Calculated properties

| Formula | Space group | System | Theory | Remark | Result |
|---|---|---|---|---|---|
| surface reaction CH3CO_ads → CH3C_ads + O_ads on single-crystal Ni(111) | - | - | harmonic transition-state theory on optB88-vdW//rev-vdW-DF2 | the same calculation in rev-vdW-DF2 missed its lab check on barriers | log10 of the forward rate constant in s⁻¹ (200 °C) 2.6; log10 of the forward rate constant in s⁻¹ (300 °C) 4.3; log10 of the forward rate constant in s⁻¹ (400 °C) 5.5; log10 of the backward rate constant in s⁻¹ (300 °C, per site at unit coverages) 0.3 |
| gas-phase ion-pair formation e⁻ + InH2Et → InHEt⁺ + H⁻ + e⁻ | - | - | B2GP-PLYP-D3(BJ)//ωB97X-D3(BJ) | not checked against measurements | thermochemical threshold energy at 0 K 8.49 eV |
| adsorption system of Cr(CO)6 on hydroxylated ZrO2(-111) (monoclinic phase), 4.5 bridging OH nm^-2 | - | adsorbed without dissociation, 0.75/nm² | r²SCAN+rVV10 | - | deformation energy of the surface 0.03 eV; deformation energy of the adsorbate 0.03 eV; interaction energy of the deformed adsorbate and surface -0.78 eV; nonlocal dispersion term of the adsorption energy -0.43 eV |
| the reaction Ta(HBr)(NH)Br3* → Ta(NH)Br3* + HBr* on N-terminated ε-TaN(10-11) | - | - | rev-vdW-DF2 | this method missed its lab check | activation barrier from the adsorbed reactant 0.09 eV |
| pristine Cu(111) | - | reaction [C4H9S]* + Hf(NEtMe)4 → NEtMe* + [C4H9S]Hf(NEtMe)3* (Hf(NEtMe)4 = tetrakis(ethylmethylamido)hafnium) at a full inhibitor layer of butanethiol (bound by BuSH → C4H9S* + ½ H2; 6.1 per nm²), less one molecule per cell,, surface cell area 1.48 nm² | rev-vdW-DF2//r²SCAN+rVV10 | not checked against measurements; a product has no bond to the surface, and might desorb; a surface atom is drawn up, over an unknown barrier | reaction energy (from the separated reactants to the adsorbed products) 1.41 eV |
| pristine Ru(0001) | - | reaction HfCp(NMe2)3 → Hf(C5H5)(NMe2)2* + NMe2* (HfCp(NMe2)3 = (cyclopentadienyl)tris(dimethylamido)hafnium) at a full inhibitor layer of (dimethylamino)trimethylsilane (bound by SiMe3(NMe2) → SiC5H14N* + ½ H2; 1.9 per nm²), surface cell area 1.57 nm² | rev-vdW-DF2//r²SCAN+rVV10 | not checked against measurements; from a constrained structure, not a true saddle; the inhibitors move aside, over an unknown barrier | transition-state energy (relative to the separated reactants) 1.72 eV; activation barrier (from the adsorbed state) 1.80 eV; shift of the transition-state energy by the inhibitor (inhibited less uninhibited surface, each at its best site) 3.49 eV |
| HI on the (111) surface of iridium | - | - | rev-vdW-DF2 | this method missed its lab check; some starts fell apart, so it may be short-lived | adsorption energy (negative if bound) -0.71 eV |
| splitting of a free SiF2I2 molecule into neutral SiF2I and I fragments | - | - | B2GP-PLYP-D3(BJ)//ωB97X-D3(BJ) | not checked against measurements | bond dissociation energy at 0 K 3.15 eV |
| SiH2Cl2 on suspended monolayer hexagonal BN | - | adsorbed without dissociation, 0.74/nm² | rev-vdW-DF2//r²SCAN+rVV10 | not checked against measurements | adsorption energy (negative if bound) -0.30 eV |
| amorphous SiO2 with one OH group to six Si (modelled as Si36O75H6) | - | reaction Si-O + HCl → Si-Cl + H-O of one molecule with one Si-O bond, at one 1.64 Å bond picked for a low transition state, with the attacked Si bonded to 4 O, and the leaving O to 2 Si at an angle of 125° to the bond | r²SCAN on r²SCAN+rVV10 geometries | the same calculation in r2SCAN+rVV10 missed its lab check on reaction energies; the glass is a bond-switching model | reaction energy (from the free gas and the empty glass, negative if favourable) 0.42 eV |
| dissociative attachment process e + GaBrI → Br + GaI⁻ in the gas phase | - | - | PBE0-D3(BJ)//ωB97X-D3(BJ) | not checked against measurements | thermochemical threshold energy at 0 K 1.22 eV |
| alpha-Al2O3 | R-3c | interstitial H next to interstitial O, charge 0, spin 1/2, about C1 symmetry, nucleus: Al with 6 O at 1.82 to 2.04 Å, 2.31 Å from the atom with the most spin | r²SCAN on HSE06 geometries | this charge is never the stable one; the isotropic part lacks core polarization | isotropic ²⁷Al hyperfine coupling a -10.9 MHz; axial ²⁷Al hyperfine coupling b (A∥ = a + 2b) 0.75 MHz |
| bare a-InGaZnO4 surface | - | surface Zn atom (bonded to 3 O, and to N of the adsorbate; 1.5 Å below the adsorbate-free surface's top heavy atom) beside intact adsorbed Ti(NMe2)4, adsorbed at a surface density of 0.86 × 10¹⁴ per cm² | r²SCAN on r²SCAN+rVV10 geometries | one small patch, and a learned potential made the glass; at best metastable, as a reacted form is lower | Bader charge of Zn (ground state) 1.26 e; Bader charge of Zn (with the core hole, counting its charge) 1.83 e |
| gaseous IrCl2⁺ | - | cation of: iridium dichloride | ωB97M-V//ωB97X-D3(BJ) | - | ground-state spin multiplicity 5 |
| zinc-blende GaP | F-43m | As migration by the interstitial mechanism, path: the lowest for long-range travel, charge -1 | HSE06 | not checked against measurements | migration barrier 1.08 eV |
| ligand-exchange intermediate for ZnCl2(g) + Al(C2H5)3(g) → Zn(C2H5)Cl(g) + Al(C2H5)2Cl(g) | - | singlet, with both the reactant and the product bonds | ωB97M-V//ωB97X-D3(BJ) | not checked against measurements | enthalpy at 298 K relative to the separated reactants -105.1 kJ/mol |